Calculated properties

1. hexagonal ordered Ti₀.₅Zr₀.₅N (P6̄m2): r2SCAN D_calc 6.432 g/cc, mean NN distance 2.192 Å, unit cell dimension a 3.066 Å, lattice parameter c 5.300 Å, mean distance d_avg of the 6 nearest atoms from the Ti site 2.172 Å